According to HSE06+D3(BJ), a two-dimensional (2D) nanosheet of RhAg₂Cl₆ [R3̄] (1L nanosheet) has a theoretical Eg of 0.00 eV.
According to HSE12s, the (001) surface of MnGa12 [Im-3] (3.7 Å film) has a theoretical Eg of 0.00 eV.
At the r²SCAN+D4 level, As₄Te₃S₃ [Cm] shows a theoretical Eg of 0.80 eV.
According to HSE06 hybrid DFT, the (10-10) surface of Zr2CoGa3 [P63/mmc] (4.5 Å film) has a theoretical Eg of 0.00 eV.
At the QSGW level, SnSi5N8 [F-43m] shows a theoretical Eg of 5.32 eV.
At the GW (G₀W₀@r²SCAN) level, the ReRb₂Cl₆ (111) surface [Fm3̄m] (slab thickness = 5.7 Å) (remark: not the ground state) shows a theoretical Eg of 5.04 eV.
At the DFT-LDA level, the Hg₂Rb₄O (110) surface [C2/m] (slab thickness = 8.2 Å) shows a theoretical Eg of 0.00 eV.
According to HSE06 hybrid DFT, the marcasite-type osmium ditelluride (010) surface (slab thickness = 12.8 Å) has a theoretical Eg of 0.26 eV.
At the r2SCAN meta-GGA level, the (10-10) surface of Al3AsSb2 [P63mc] (3.7 Å film) shows a theoretical Eg of 1.91 eV.
According to HSE12, GaAl₃P₂Sb₂ [Pm] has a theoretical Eg of 1.02 eV.
According to HSE06 hybrid DFT, BiGa₂In₆ [C2/m] has a theoretical Eg of 0.00 eV.
According to DFT (PBEsol), the AlMn₂Si (110) surface [P4/mmm] (slab thickness = 4.1 Å) has a theoretical Eg of 0.00 eV.
According to PBEsol+DMFT, FeNbTi₂ [Cmmm] has a theoretical Eg of 0.00 eV.
At the DFT (PBEsol) level, Sn₂Ge₃SiC₂ [Pm] shows a theoretical Eg of 0.00 eV.
According to DFT (PBEsol), the PdRh (112̄0) surface [P3m1] (slab thickness = 9.5 Å) has a theoretical Eg of 0.00 eV.
At the HISS level, the PdScP (010) surface [Pnma] (slab thickness = 7.6 Å) shows a theoretical Eg of 0.79 eV.